First-principles data

Task: estimate the HSE result for Hg2Cd3SeS4 in Cm.
Answer: calculated VBM–CBM gap 1.14 eV